Simulation summary

Calculations on NbNi$_{4}$ in I4/m, no. 87 with r2SCAN+rVV10 yield a resistivity times mean free path, ρλ (along c) of 12.58 10⁻¹⁶ Ω m².